First-principles data

With r2SCAN, we obtain for Cs2InF5 (space group P4/mmm, no. 123) a ΔE_f of -2.96 eV atom⁻¹.

With HSE06, we obtain for Na2Cu2ZrS4 (space group C2/m, no. 12) a ΔE_f of -1.19 eV atom⁻¹.

With r2SCAN, we obtain for TiPtSi (space group F-43m, no. 216) a ΔE_f of -1.06 eV atom⁻¹.

With r2SCAN, we obtain for half-Heusler LuNiBi a ΔE_f of -0.69 eV atom⁻¹.

Calculations on Rb2NaYSb2 (space group P-4m2, no. 115) with r²SCAN+rVV10 yield a ΔE_f of -0.83 eV atom⁻¹.

Calculations on ZrMnSi (space group Pnma) with r2SCAN yield a ΔE_f of -0.77 eV atom⁻¹.

Calculations on Sb2I3Cl3 (space group R3, no. 146) with r²SCAN+D4 yield a ΔE_f of -0.69 eV atom⁻¹.

With r²SCAN+rVV10, we obtain for LiSrAlSb2 (space group I-4m2, no. 119) a ΔE_f of -0.75 eV atom⁻¹.

With r²SCAN+rVV10, we obtain for Pb3Bi2 (space group R-3m, no. 166) a ΔE_f of 0.08 eV atom⁻¹.

Calculations on Ag2GaTe2Br (space group I-4m2) with HSE06 yield a ΔE_f of -0.42 eV atom⁻¹.

With r2SCAN, we obtain for L12 ThIn3 a ΔE_f of -0.46 eV atom⁻¹.

As measured, K2Si2O5 (phase not stated) has a formation enthalpy of -574.7 kcal/mol (single crystal, 298 K). With r²SCAN+rVV10, we obtain for K2Si2O5 (space group P6_3, no. 173) a ΔE_f of -2.75 eV atom⁻¹.

Calculations on Rb7CaLu6F27 (space group Immm) with r2SCAN yield a ΔE_f of -3.88 eV atom⁻¹.

Calculations on CaZn2O3 (space group R3m, no. 160) with HSE06 yield a ΔE_f of -1.94 eV atom⁻¹.

Calculations on ScFeGa5 (space group P4/mmm) with r2SCAN yield a ΔE_f of -0.36 eV atom⁻¹.

Calculations on MoGeSi (space group P4/nmm, no. 129) with r²SCAN+rVV10 yield a ΔE_f of -0.31 eV atom⁻¹.

Calculations on ZnNbOCl4 (space group Cm, no. 8) with r²SCAN+D4 yield a ΔE_f of -1.80 eV atom⁻¹.

Calculations on Cu2IBr (space group P-4m2, no. 115) with rev-vdW-DF2 yield a ΔE_f of -0.18 eV atom⁻¹.

Calculations on Tl4SrV2O8 (space group C2, no. 5) with r²SCAN+rVV10 yield a ΔE_f of -2.12 eV atom⁻¹.

Calculations on TiTa2W (space group Fm-3m, no. 225) with r²SCAN+rVV10 yield a ΔE_f of -0.01 eV atom⁻¹.

Calculations on Sr5Mg6Hg4P10 (space group C2/m, no. 12) with r2SCAN yield a ΔE_f of -0.89 eV atom⁻¹.

Calculations on SrPtZn (space group Pnma, no. 62) with r²SCAN+rVV10 yield a ΔE_f of -0.75 eV atom⁻¹.

Calculations on KB2F7 (space group C2, no. 5) with r²SCAN+rVV10 yield a ΔE_f of -3.16 eV atom⁻¹.

With r²SCAN+rVV10, we obtain for SrY3As3 (space group P4/mmm, no. 123) a ΔE_f of -1.52 eV atom⁻¹.

With r²SCAN+rVV10, we obtain for NaBa2N (space group P-3m1, no. 164) a ΔE_f of -0.47 eV atom⁻¹.

Measurements on ZnSnAs2 (I-42d) find a formation enthalpy of -58.6 kJ/mol. With r2SCAN, we obtain for chalcopyrite ZnSnAs2 a ΔE_f of -0.26 eV atom⁻¹.

With r²SCAN+D4, we obtain for (HF)3(NF3) (space group P1) a ΔE_f of -1.20 eV atom⁻¹.

Calculations on NH4Li2Be2F7 (space group Pnma, no. 62) with r²SCAN+rVV10 yield a ΔE_f of -2.51 eV atom⁻¹.

Calculations on RbLiO (space group P6_3/mmc, no. 194) with r2SCAN yield a ΔE_f of -1.40 eV atom⁻¹.

Calculations on Cs2CrSnCl6 (space group I4/mmm, no. 139) with HSE06 yield a ΔE_f of -1.63 eV atom⁻¹.

Calculations on Be2ZnP2 (space group R3m) with r2SCAN yield a ΔE_f of -0.28 eV atom⁻¹.

Calculations on BaIr2P2 (space group I4/mmm, no. 139) with LDA yield a ΔE_f of -0.92 eV atom⁻¹.